Crystal  Symmetry  System  Method  Remark  Defect formation energy with E$_F$ halfway between the VBM and CBM [eV]
CuHg$_2$GaS$_4$  #82  S vacancy (VS), in the growth that favours it most  r²SCAN with HSE06 band edges  further charges may be stable  1.29